Calculations on a full inhibitor layer of bis(dimethylamino)dimethylsilane (bound by SiMe2(NMe2)2 → SiC4H12N* + C2H6N*) on bare C54-TiSi2(001) (1.57 nm² cell, 1.3 molecules per nm²) with rev-vdW-DF2//r2SCAN+rVV10 (remark: r2SCAN+rVV10 missed its lab check on layers' densities and losses; the slab has a lower form) yield a layer-averaged reaction energy per molecule of -2.08 eV and a re-adsorption reaction energy of the least strongly bound molecule of -2.09 eV.

Calculations on a Ga dangling bond (backed by two As and one O) near the interface of Al2O3 on Ga-terminated GaAs(001) (0.5 Å into the GaAs from interface 2, the lower cation-terminated (001) face of GaAs against Al2O3, total charge 0, reaction: Ga• + H2 → Ga-H + H) with r²SCAN (remark: one path at one site in one model; the released atom ends up bonded, not free; only H's modes are counted; not checked against measurements) yield a zero-point energy correction to the forward activation energy, with hydrogen of -0.113 eV, a zero-point energy of the transition state minus that of the reactant state, with deuterium of -0.080 eV, a change in reverse barrier height due to zero-point energy, H case of -0.098 eV, a ΔZPE‡_rev (D) of -0.070 eV, a ZPE(final state) − ZPE(initial state), H isotope of -0.015 eV and a ΔE_ZPE (reaction, D) of -0.011 eV.

With r²SCAN, we obtain for an N dangling bond (backed by two Si) with added H near the interface of SiO2 on Si3N4 (0.4 Å into the amorphous Si3N4 from interface 1) (remark: one site in one model; shallow levels aren't counted; a lower structure may be missing) an only stable charge state within the gap of amorphous Si₃N₄ of 0.00 e.

With ωB97X-D3(BJ), we obtain for gaseous WMe⁺ (quintet, cation of: methyltungsten) a W–C distance of 2.001 Å.

With r2SCAN on r2SCAN+rVV10 geometries, we obtain for one NO molecule in densified a-SiO₂ (remark: not checked against measurements; the glass is a bond-switching model; the search can miss sites where the gas takes an electron or reacts) an incorporation energy at the lowest-energy site (relative to the isolated gas species, negative if bound, median of 5 supercells) of 0.10 eV.

Calculations on randomly distributed substitutional Rh on Si sites in Rh₂Si (space group Pnma, no. 62) (concentration 19% on the silicon sublattice, 6.2 per 100 sites overall) with GGA-PBEsol (remark: the perfect host distorts too) yield a crystallographic density Dx of 10.5 g/cm³ and a ΔV/V0 vs. the defect-free crystal with equal site count (uncertainty ≥ 0.5 percentage points) of 1.2 %.

With r²SCAN, we obtain for wz-AlN with a cation-site B concentration of 4.17% ((0001)-oriented film at -2% biaxial strain, single Al₄₆B₂N₄₈ special quasirandom structure, monodomain) (remark: the same calculation in r2SCAN+rVV10 missed its lab check) an effective d33 of a film clamped by its substrate, along the film normal of 2.35 pm/V.

With transition-state theory on rev-vdW-DF2//r2SCAN+rVV10, we obtain for the reaction MoCl5 → MoCl4* + Cl* on pristine Cu(111) (supercell area 0.88 nm², p_gas = 10 Pa) (remark: this method missed its lab check on sticking probabilities) an Arrhenius activation energy for reaction from the adsorbed state (250 °C) of 0.24 eV, a base-10 logarithm of the unimolecular rate constant from the adsorbed state in s⁻¹ at 250 °C of 10.4, a log10 of the rate constant of the reverse reaction in s⁻¹ at 250 °C of 8.7 and a log10 of the site-normalized forward reaction rate in s⁻¹ at 250 °C, treating the reaction as irreversible of 4.1.

Calculations on the reaction HfCp2Cl2 → C10H9Cl2Hf* + H* (by C-H scission; HfCp2Cl2 = dichlorobis(cyclopentadienyl)hafnium) at a full inhibitor layer of acetic acid (bound by AcOH → C2H3O2* + ½ H2; 7.6 per nm²) on bare Ru(0001) (1.57 nm² cell, gas at 10 Pa) with transition-state theory on rev-vdW-DF2//r2SCAN+rVV10 (remark: not checked against measurements; a surface atom is drawn up, over an unknown barrier; from a constrained structure, not a true saddle; the final products' energy is unknown; with estimated vibrations) yield a log10 of the net rate per site in s⁻¹ at 150 °C, for this reaction in the absence of competing ones of -69.6, a log10 of the net rate per site in s⁻¹ at 250 °C, for this reaction in the absence of competing ones of -56.6 and a log10 of the net rate per site in s⁻¹ at 350 °C, for this reaction in the absence of competing ones of -47.8.

With r2SCAN+rVV10//rev-vdW-DF2, we obtain for CCHCHC(a) → CCHCC(a) + H(a) on the W(110) facet (remark: the same calculation in rev-vdW-DF2 missed its lab check) a reaction barrier measured from the adsorbed reactant of 1.03 eV.

Calculations on SiCl2F adsorbed on Si-terminated NiSi2(111) with rev-vdW-DF2 yield a net charge of the adsorbed species by Bader analysis of -0.26 e, a ΔΦ_ads at an area of 1.15 nm² per adsorbate of 0.36 eV and a maximum harmonic vibrational wavenumber of the adsorbate of 843 cm^-1.

With r²SCAN, we obtain for an O atom (bonded to 1 In, 1 Ga and 2 Zn; 3.07 Å from the defect) at interstitial H (charge +1; as a hydroxyl; nearest metals Ga at 2.4 Å, Zn at 2.4 Å, Zn at 2.5 Å, Zn at 2.8 Å and Ga at 2.9 Å) in amorphous InGaZnO₄ (a-InGaZnO₄) (remark: such values missed their lab check; a learned potential made the glass; the sign means little, as η is near 1) a ¹⁷O quadrupole coupling constant (C_Q) of -3.18 MHz and a quadrupolar asymmetry of 0.95.

Calculations on the gas-phase dissociation BHMeCl⁻ → BMeCl + H⁻ with ωB97M-V//ωB97X-D3(BJ) (remark: not checked against measurements; the ion is at best metastable) yield an energy of dissociation at 0 K of 3.41 eV.

With GGA-PBEsol, we obtain for Si (space group Fd-3m) (in tension along [111], other stresses relaxed) a σ_true (tension, ε = 15%) of 19.5 GPa, a σ_true (tension, ε = 17.5%) of 20.3 GPa, a σ_true (tension, ε = 20%) of 20.3 GPa and a σ_true (tension, ε = 22.5%) of 19.8 GPa.

With r²SCAN, we obtain for polar orthorhombic (Pca21) ZrO2 with Ga on 6.25% of the cation sites and compensating vacancies on 1.56% of the O sites ((001) film at +1% biaxial strain, one quasi-random Zr30Ga2O63 cell) (remark: not checked against measurements) an a of 5.333 Å, a b-axis lattice parameter of 5.112 Å and a lattice parameter c of 5.063 Å.

Calculations on wurtzite GaN with B on 4.17% of the cation sites ((0001) film at -2% biaxial strain, one quasi-random Ga46B2N48 cell, uniform polarization reversal through the layered hexagonal structure) with r2SCAN+rVV10 yield a spontaneous polarisation along c, taken as half the switched charge of 144.9 μC/cm², an average displacement of the anions with respect to the cations of 1.332 Å and an effective charge per anion over the polarization reversal path of -2.91 e.